r2SCAN+rVV10 run on tetragonal TeI₂ in I4₁/amd, tetragonal finished: formation energy from the elements = 0.02 eV atom⁻¹
DFT-r2SCAN run on orthorhombic SrCu₃O₃ in Amm2, orthorhombic finished: formation energy from the elements = -1.23 eV atom⁻¹
DFT-r2SCAN run on monoclinic CaZn₃O₄ in Cm, monoclinic finished: formation energy from the elements = -1.93 eV atom⁻¹
r2SCAN+U run on monoclinic KBaMnFeVO₅(PO₄) in C2/m, monoclinic finished: formation energy from the elements = -2.48 eV atom⁻¹
r2SCAN+U run on NaNi2In3O7 in R-3m finished: formation energy from the elements = -0.94 eV atom⁻¹
DFT-r2SCAN run on triclinic Fe₉Sn in P1̄, triclinic finished: formation energy from the elements = 0.02 eV atom⁻¹
DFT-r2SCAN run on ScTiCoPd4Pt in P4/mmm finished: formation energy from the elements = -0.72 eV atom⁻¹
r2SCAN+U run on MgNiZrO4 in P2/c finished: formation energy from the elements = -2.76 eV atom⁻¹
DFT-r2SCAN run on hexagonal Mo₅N₆ in P6₃/mcm, hexagonal, without spin polarization finished: formation energy from the elements = -0.59 eV atom⁻¹
r2SCAN+rVV10 run on ScSiSe in P-3m1 finished: formation energy from the elements = -1.05 eV atom⁻¹
r2SCAN+rVV10 run on monoclinic La(ClO₂)(SO₄) in P2₁/c, monoclinic, without spin polarization finished: formation energy from the elements = -1.83 eV atom⁻¹
r2SCAN+rVV10 run on Cu2Sb in P4/nmm finished: formation energy from the elements = 0.02 eV atom⁻¹; vs measured: formation enthalpy -12.6 kJ/mol (γ)
r2SCAN+rVV10 run on tetragonal Cu₂Pd₃Te₄ in P4mm, tetragonal finished: formation energy from the elements = -0.19 eV atom⁻¹
r2SCAN+rVV10 run on orthorhombic ZrSnS₃ in Pnma, orthorhombic finished: formation energy from the elements = -1.30 eV atom⁻¹
r2SCAN+rVV10 run on CoCu2GeAs3 in P-1 finished: formation energy from the elements = -0.08 eV atom⁻¹
rev-vdW-DF2 run on monoclinic SnSiS₃ in P2₁/m, monoclinic finished: formation energy from the elements = -0.58 eV atom⁻¹
DFT-r2SCAN run on cubic VSi₃C₄ in P4̄3m, cubic finished: formation energy from the elements = -0.05 eV atom⁻¹
r2SCAN+rVV10 run on orthorhombic Mg₂HgO₃ in Pmmn, orthorhombic finished: formation energy from the elements = -2.04 eV atom⁻¹
r2SCAN+rVV10 run on monoclinic Zn₂AlO₂(AsO₄) in P2₁/m, monoclinic finished: formation energy from the elements = -2.00 eV atom⁻¹
r2SCAN+rVV10 run on LaIrCl in R-3m finished: formation energy from the elements = -1.68 eV atom⁻¹
r2SCAN+rVV10 run on hexagonal CaYTe₂ in P6₃/mmc, hexagonal finished: formation energy from the elements = -1.69 eV atom⁻¹
DFT-r2SCAN run on orthorhombic ZrTiCr₂SnGe in Pmc2₁, orthorhombic finished: formation energy from the elements = -0.30 eV atom⁻¹
r2SCAN+rVV10 run on Cu3InAlBi3 in P1 finished: formation energy from the elements = -0.07 eV atom⁻¹
r2SCAN+U+rVV10 run on monoclinic Y₂BiNiO₆ in P2₁, monoclinic finished: formation energy from the elements = -2.53 eV atom⁻¹
DFT-r2SCAN run on Ga2B3 in C2/m finished: formation energy from the elements = 0.08 eV atom⁻¹
DFT-r2SCAN run on YVCo3 in P-6m2 finished: formation energy from the elements = -0.02 eV atom⁻¹
DFT-r2SCAN run on monoclinic Mg₂Al₂O₅ in C2/m, monoclinic finished: formation energy from the elements = -3.16 eV atom⁻¹
r2SCAN+U run on monoclinic NiAu₂ZrO₄ in Pm, monoclinic finished: formation energy from the elements = -1.74 eV atom⁻¹
DFT-r2SCAN run on tetragonal CrFeGe in I4/mmm, tetragonal finished: formation energy from the elements = -0.03 eV atom⁻¹
DFT-r2SCAN run on HfV2 in I41/amd, no spin finished: formation energy from the elements = 0.06 eV atom⁻¹
DFT-r2SCAN run on Th3Ni3Bi4 in I-43d finished: formation energy from the elements = -0.72 eV atom⁻¹
DFT-r2SCAN run on trigonal Sc₃ZrN in P3̄m1, trigonal finished: formation energy from the elements = -0.87 eV atom⁻¹